Simulation summary

InGaZnO4 (amorphous, low density, 5.24 g/cm³), O atom (bonded to 1 In, 1 Ga and 1 Zn; 2.85 Å from the defect) at an O vacancy holding two H (charge +2; as one H on metal and a hydroxyl; the missing O was bonded to 2 Ga and 1 Zn; nearest metals Ga at 1.7 Å, Ga at 1.9 Å, In at 4.0 Å, Ga at 4.0 Å and Zn at 4.2 Å) by r²SCAN (remark: such values missed their lab check; a learned potential made the glass) => ¹⁷O quadrupolar coupling constant C_Q 5.24 MHz, quadrupolar asymmetry 0.55